DFT results

Formula	Symmetry	Case	Functional	Result
SrCaMnO4	I4mm	-	r2SCAN+U	formation energy -2.75 eV per atom
CsCl-type MgLa	-	-	r²SCAN	shear modulus 20.9 GPa; Young's modulus 52.0 GPa; Poisson ratio 0.25; density 4.30 g/cm³; hydrostatic bulk modulus 34.4 GPa; universal anisotropy index 3.1
Rb2AsOF5	I4mm	-	HSE	computed least direct gap 5.50 eV; computed band gap with spin-orbit coupling 5.49 eV
GeOF2	Pnna	-	r2SCAN+rVV10 shifted to the HSE06 gap	refractive index at 589 nm (along a) 1.51; refractive index at 589 nm (along b) 1.52; refractive index at 589 nm (along c) 1.50
SnSrS3	Pnma	Mössbauer signal from 119Sn nuclei	r²SCAN	isomer shift against CaSnO3 or SnO2 (Sn) 1.17 mm/s; quadrupole splitting (Sn) 0.61 mm/s; field gradient Vzz (Sn) -6.99 ×10²¹ V/m²; field gradient's asymmetry (Sn) 0.60
Ga2PtTi	P4/mmm	-	r²SCAN	plasma frequency 5.10 eV; rms Fermi velocity 5.64 ×10⁵ m/s; resistivity times mean free path 11.4 ×10⁻¹⁶ Ω m²; lowest plasma frequency 4.65 eV; highest plasma frequency 5.31 eV; resistivity times mean free path along best axis 11.0 ×10⁻¹⁶ Ω m²
AgRbPo	P63/mmc	-	r2SCAN+rVV10	distance to the next valence band 0.00 eV
CrCm6Ge2S14	P1	-	r²SCAN	volume 22.0 Å³ per atom